Calculated properties

compound  symmetry  method  result
MgCdTe2  P-4m2, No. 115  r2SCAN+rVV10  avg. Bader charge (Mg) 1.60 e; avg. Bader charge (Cd) 0.62 e; avg. Bader charge (Te) -1.11 e
Co6BP  C2, No. 5  r2SCAN  avg. Bader charge (Co) 0.17 e; avg. Bader charge (B) -0.43 e; avg. Bader charge (P) -0.60 e